Simulation summary

Q: What does PBEsol on HSE06 geometries give for the (Al_Si–Co_i) defect complex in Si (charge 0, spin 1, about C3v symmetry, nucleus: Si with 4 Si at 2.34 to 2.39 Å and 1 Co at 2.47 Å, 2.47 Å from the atom with the most spin, mean of 3 alike)?
A: The Voronoi atomic spin population ρ is 0.023 electrons.

Q: What does DD-PBE0 on HSE06 geometries give for the (O_C–V_Si) defect complex in 4H-SiC (P63mc) (4H polytype, charge 0, spin 1, on the hexagonal site of C and the quasi-cubic site of Si, about Cs symmetry, nucleus: Si with 4 C at 1.84 to 1.90 Å, 1.84 Å from the atom with the most spin, mean of 2 alike)?
A: The Voronoi atomic spin population ρ is 0.017 electrons.

Q: What does DD-PBE0 on HSE06 geometries give for Fe on Si's site in α-quartz SiO2 (P3221) (charge +1, spin 3/2, about C2 symmetry, nucleus: Fe with 4 O at 1.69 Å, part of the defect and with the most spin)?
A: The Voronoi atomic spin population ρ is 3.247 electrons.

Q: What does hybrid DFT (HSE06) give for a Mo_Hf center in baddeleyite-type HfO2 (charge -3, spin 1/2, about C1 symmetry, nucleus: Hf with 7 O at 1.99 to 2.29 Å, 3.89 Å from the atom with the most spin) (remark: this charge is never the stable one)?
A: The Voronoi atomic spin population ρ is 0.002 electrons and the Nd↑ − Nd↓ in the atom's PAW sphere is 0.001 electrons.

Task: estimate the DD-PBE0 on HSE06 geometries result for an Au_Si center in β-Si3N4 (charge -2, spin 1/2, about C1 symmetry, nucleus: Au with 4 N at 2.04 to 2.16 Å, part of the defect and with the most spin).
Answer: Voronoi atomic spin population ρ 0.483 electrons